Crystal	Symmetry	System	Functional	Result
CoPtSe4	P2/m	-1.5% uniaxial strain along [010]	PBEsol+DMFT	maximum dynamically screened moment of a d shell in the paramagnetic state 0.057 Bohr magnetons; largest equal-time local magnetic moment of any d shell 1.338 Bohr magnetons; quasiparticle mass enhancement factor m*/m$_{b}$ 1.113
Al$_{2}$ZnV	I$\bar{4}$m2	-	PBEsol+DMFT	maximum dynamically screened moment of a d shell in the paramagnetic state 0.500 Bohr magnetons; largest equal-time local magnetic moment of any d shell 1.981 Bohr magnetons; quasiparticle mass enhancement factor m*/m$_{b}$ 1.440
Ni$_{2}$LaMgSb$_{2}$	P$\bar{3}$m1	-	PBEsol+DMFT	maximum dynamically screened moment of a d shell in the paramagnetic state 0.066 Bohr magnetons; largest equal-time local magnetic moment of any d shell 0.912 Bohr magnetons; quasiparticle mass enhancement factor m*/m$_{b}$ 1.216
VW$_{3}$Si$_{2}$C$_{6}$	P3m1	at 5 GPa	PBEsol+DMFT	maximum dynamically screened moment of a d shell in the paramagnetic state 0.204 Bohr magnetons; largest equal-time local magnetic moment of any d shell 1.705 Bohr magnetons; quasiparticle mass enhancement factor m*/m$_{b}$ 1.061
CoSiP$_{2}$	C2	-	PBEsol+DMFT	maximum dynamically screened moment of a d shell in the paramagnetic state 0.258 Bohr magnetons; largest equal-time local magnetic moment of any d shell 1.419 Bohr magnetons; quasiparticle mass enhancement factor m*/m$_{b}$ 1.389
PtPd	P-6m2	-	PBEsol+DMFT	maximum dynamically screened moment of a d shell in the paramagnetic state 0.115 Bohr magnetons; largest equal-time local magnetic moment of any d shell 0.751 Bohr magnetons; quasiparticle mass enhancement factor m*/m$_{b}$ 1.110
Pd3O8	R-3	-	PBEsol+DMFT	maximum dynamically screened moment of a d shell in the paramagnetic state 0.309 Bohr magnetons; largest equal-time local magnetic moment of any d shell 1.176 Bohr magnetons; quasiparticle mass enhancement factor m*/m$_{b}$ 1.628
NiBaSe$_{3}$	P6$_{3}$/mmc	-	PBEsol+DMFT	maximum dynamically screened moment of a d shell in the paramagnetic state 0.137 Bohr magnetons; largest equal-time local magnetic moment of any d shell 0.979 Bohr magnetons; quasiparticle mass enhancement factor m*/m$_{b}$ 1.133
Al$_{2}$WNb$_{3}$	P4/mmm	-	PBEsol+DMFT	maximum dynamically screened moment of a d shell in the paramagnetic state 0.210 Bohr magnetons; largest equal-time local magnetic moment of any d shell 1.753 Bohr magnetons; quasiparticle mass enhancement factor m*/m$_{b}$ 1.118
Mo$_{2}$VP$_{3}$	R32	-	PBEsol+DMFT	maximum dynamically screened moment of a d shell in the paramagnetic state 0.221 Bohr magnetons; largest equal-time local magnetic moment of any d shell 1.827 Bohr magnetons; quasiparticle mass enhancement factor m*/m$_{b}$ 1.168
Li2MnSnSe4	I-4	-1.5% biaxial strain in the (001) plane	PBEsol+DMFT	maximum dynamically screened moment of a d shell in the paramagnetic state 4.806 Bohr magnetons; largest equal-time local magnetic moment of any d shell 4.827 Bohr magnetons
TiPt5P	P4/mmm	-	PBEsol+DMFT	maximum dynamically screened moment of a d shell in the paramagnetic state 0.223 Bohr magnetons; largest equal-time local magnetic moment of any d shell 1.563 Bohr magnetons; quasiparticle mass enhancement factor m*/m$_{b}$ 1.111